compound  case  method  remark  log10 of the Ru(0001)/SiOCH uptake rate ratio at 150 °C  log10 of the Ru(0001)/SiOCH uptake rate ratio at 250 °C  log10 of the Ru(0001)/SiOCH uptake rate ratio at 350 °C
bare Ru(0001) versus methylated amorphous SiO2 (a model of SiOCH), with 2.8 Si-CH3 and 1.4 OH per nm²  initial uptake of dicarbonyl(cyclopentadienyl)cobalt after the inhibitor acetylacetone (enol) (100 Pa; a full layer wherever it stays), precursor at 10 Pa  transition-state theory on rev-vdW-DF2//r2SCAN+rVV10 (no better than guessing on published processes)  this method missed its lab check on sticking probabilities; first steps on ideal surfaces, not a film's selectivity; one patch of a glass that a learned potential made; the slab may have a lower form; this approach missed its lab check on selectivity; uptake on Ru(0001) may be too high  8.0  6.3  5.2